DFT results

| formula | symmetry | system | method | remark | result |
|---|---|---|---|---|---|
| cubic zirconium mononitride | Fm$\bar{3}$m | calcium diffusing by the vacancy mechanism, replacing zirconium, with a zirconium-site vacancy as its partner | r²SCAN | - | QTAIM charge of Ca in the ground-state configuration 1.34 e; magnetic moment of the calcium atom in the minimum-energy configuration 0 Bohr magnetons; ΔV$_{rel}$ (ground state) -0.2 Å³; nearest calcium-nitrogen separation in the lowest-energy state 2.36 Å |
| hexagonal aluminium nitride | P6$_3$mc | decohesion at a (10$\bar{1}$0) layer of calcium atoms substituting for aluminum, wurtzite, 1.62 Ca atoms/nm² (1 per 4 primitive surface cells), charge-neutral supercell, cleaved across an interlayer spacing of 1.79 Å, both faces terminated by Al and N, Ca at the relaxed surface after cleavage | r²SCAN | - | q$_{Bader}$(Ca) 1.52 e; minimum Ca-N distance 2.26 Å; height h_Ca above the highest host surface atom 0.63 Å; μ(Ca) 0.00 Bohr magnetons |
| interstitially incorporated Ca in amorphous Zn$_2$SiO$_4$ | - | q = +2, mean over supercells | r²SCAN | a learned potential made the glass | Bader charge of Ca at the transition state of migration 1.58 e; N↑ − N↓ at the saddle point of migration 0.0 Bohr magnetons; nearest-neighbor distance of Ca at the transition state of migration 2.16 Å; elastic strain energy of the glass network at the migration transition state 3.49 eV |
| cubic titanium mononitride | Fm$\bar{3}$m | calcium diffusing by the vacancy mechanism, replacing titanium, with a titanium-site vacancy as its partner | r²SCAN | - | QTAIM charge of Ca in the ground-state configuration 1.31 e; magnetic moment of the calcium atom in the minimum-energy configuration 0 Bohr magnetons; ΔV$_{rel}$ (ground state) 3.8 Å³; nearest calcium-nitrogen separation in the lowest-energy state 2.23 Å |